First-principles data

At the rVV10 level, C25H20BrNO3 (P1) shows a unit-cell parameter a of 7.052 angstrom, a b of 10.03 angstrom, a unit cell dimension c of 15.94 angstrom, a calculated density of 1.514 g/cm³, a mean distance to the closest neighbouring atom of 1.169 angstrom and a minimum first-shell distance around H of 1.084 angstrom.

According to PBEsol, RuGaC (P21/m) has a density of states N(E) averaged over approximately E_F ± 0.4 eV of 0.419 states/eV per atom.

According to r2SCAN, La2NTeF (C2/m, no. 12) has a mean Te-site bond distance (CN = 5) of 3.402 angstrom.

At the SevenNet-0 (machine-learned potential) level, VTe (Cmcm) (-1.2% uniaxial strain along [100]) (remark: doubtful: it relaxed to a cell whose proportions differ from the given one's by over 8%) shows an elastic strain energy of 0.592 meV/atom and a stress along the uniaxial loading direction (positive for tension) of -0.690 GPa.

At the HSE06 level, Mg2CuGaSe4 (I-4) (at 6 GPa) shows a computed minimum direct energy gap of 2.645 eV and a median optical transition energy of 7.077 eV.

At the rev-vdW-DF2 level, WMo3S4Te4 (P-6m2, no. 187) (under +0.75% shear between [11-20] and [1-100]) shows an elastic strain energy of 0.004 meV/atom and a stress in shear of 0.207 GPa.

At the HSE06 level, the sodium scandium selenide NaScSe2 (P63/mmc, no. 194) shows a computed energy gap of 2.1 eV.

At the WC level, Ca2PtAu (Amm2) (-1.2% uniaxial strain along [100]) shows a density of states N(E) averaged over approximately E_F ± 0.2 eV of 0.346 states/eV per atom and an average Fermi velocity of 6.805 10⁵ m/s.

According to PBEsol, SnAl2C (R-3m) has a ΔH_f of 0.0 eV atom⁻¹.

According to PET-OMat-S (machine-learned potential), Ag3Cu4 (I4/mmm) (-3% biaxial strain in the (001) plane, other dimensions held) has an elastic strain energy of 20.41 meV/atom and an average of the two in-plane principal stresses (tension taken as positive) of -8.255 GPa.

According to rVV10, C10H14O4Pt (P-1, no. 2) has a computed minimum direct energy gap of 2.353 eV.

According to TPSS, VPd3 intermetallic (Pm-3m, no. 221) (ε = +4.5% along [001], all other strain components zero) has a density of states N(E) averaged over approximately E_F ± 0.2 eV of 1.068 states/eV per atom, a spin polarization around the Fermi energy of 81.21 %, a max. atomic spin moment m_s of 1.438 Bohr magnetons, an elastic strain energy of 21.92 meV/atom and a stress along the uniaxial loading direction (positive for tension) of 10.43 GPa.